Computed values

triclinic Cd3Bi4Sb2 (P-1), (02-1) slab by r²SCAN+rVV10 → work function φ 4.08 eV
rock-salt ScSe (Fm-3m) by PBEsol → weighted surface energy of the Wulff shape 0.456 J/m², Wulff area ratio A_{hkl}/A_total for the dominant form 100 %, flatness of the crystal's equilibrium form 1, crystal elongation from the Wulff construction 1, 5 nm particle formation energy -1.596 eV atom⁻¹